formula, symmetry, system, method, remark, result
tetragonal NaBTiO4, "I-4, no. 82", "Cd_B defect, 1 out of 5", DFT (r2SCAN), -, "length of lattice vector a 4.917 Å; cell length c 7.814 Å; ⟨dNN⟩ (dopant site, 4-fold coordination) 2.129 Å; lattice volume change on a per-atom basis 7.132 %"
monoclinic BiNbO4, "C2/c, no. 15", "W_Nb defect, 1 out of 4", DFT (r2SCAN), doubtful, substitution energy E_sub 2.92 eV
monoclinic Ru3CoNi2, "Cm, no. 8", -, DFT (PBEsol), -, Debye temperature (elastic) 549.4 K
cubic InNiSn, "F-43m, no. 216", "Cu_Ni defect, 1 out of 8", DFT (r2SCAN), -, density of electronic states g(E) within roughly 0.4 eV on either side of the Fermi level 0.353 states/eV per atom
Al2Se3, -, "(110) slab, around 7 Å in thickness", HSEsol, -, valence band maximum below the vacuum level 6.85 eV
rhombohedral OsTlO3, "R-3, no. 148", "(11-20) facet, d_slab = 5.4 Å", DFT (r2SCAN), doubtful: it includes the strain energy of another functional's geometry, surface energy per unit area 0.47 J m-2
tetragonal FeAlO4, "I4_1md, no. 109", "(110) facet, d_slab = 8.7 Å", hybrid DFT (HSE06), not the ground state, maximum local spin moment 2.749 μB
WMoS3Se, -, "Br_Se defect in a sheet, 1 out of 6", DFT (r2SCAN), -, "length of lattice vector a 3.225 Å; b 5.585 Å; height difference Δz between the highest and lowest atoms 3.370 Å; ⟨dNN⟩ (dopant site, 3-fold coordination) 2.630 Å; per-atom area change ΔA/A0 0.650 %"
MgMn2F6, R-3, "(0001) surface, 5.1 Å film", r2SCAN+rVV10, -, magnetic moment 1.11 μB/atom
triclinic WSe6ICl6, "P-1, no. 2", "S_Se defect (site 3 of 3), 1 out of 12", HSE06+D3(BJ), -, density of electronic states g(E) within roughly 0.4 eV on either side of the Fermi level 0.287 states/eV per atom
δ-WN, P-6m2, "As substituting for N, 1 in 18", DFT (r2SCAN), -, density of electronic states g(E) within roughly 0.4 eV on either side of the Fermi level 0.461 states/eV per atom
monoclinic Ga8Te4SeS3, "Pm, no. 6", "Br_Te defect (site 4 of 4), 1 out of 8", r2SCAN+D3(BJ), -, length of lattice vector a 6.678 Å; b 3.858 Å; cell length c 16.38 Å; lattice volume change on a per-atom basis -0.458 %
tetragonal In4SnTe5, "I4/mmm, no. 139", -, r2SCAN+SOC, -, density of electronic states g(E) within roughly 0.2 eV on either side of the Fermi level 0.482 states/eV per atom
orthorhombic BeCdSe2, "Pmc2_1, no. 26", -, DFT (PBEsol), -, length of lattice vector a 3.866 Å; b 6.955 Å; cell length c 6.502 Å
YInO3, P63cm, "Au substituting for In, 1 in 6", optB88-vdW, doubtful: it includes the strain energy of another functional's geometry, substitution energy E_sub 4.40 eV
beta′-MoO3, "P2_1/c, no. 14", "Mg_Mo defect (site 1 of 2), 1 out of 8", hybrid DFT (HSE06), doubtful: it includes the strain energy of another functional's geometry, substitution energy E_sub 6.87 eV